First-principles data

| compound | case | theory | remark | Ru 3d5/2 core-level binding energy relative to E_F (calibrated against one experimental peak) [eV] | binding energy offset of the ruthenium 3d5/2 photoemission peak from the substrate's own peak [eV] | Ru 3d5/2 initial-state shift vs. the substrate line [eV] | relaxation contribution to the Ru 3d5/2 chemical shift with respect to the substrate peak [eV] |
|---|---|---|---|---|---|---|---|
| Ru(0001) with a quarter monolayer of atomic oxygen adsorbed at hcp hollows in a (2×2) arrangement | surface Ru atom (bonded to H and 9 Ru, and to Si of the adsorbate; 1.1 Å below the adsorbate-free surface's top heavy atom) beside reacted SiH2(NHtBu)2 (split into C8H20N2Si (on O and Ru) and 2 × H (on Ru)), adsorbate coverage of 0.57 per nm² | r2SCAN ΔSCF on r2SCAN+rVV10 geometries | its lab check passed, but had no case like this; other products may be lower | 279.67 | -0.32 | -0.45 | 0.13 |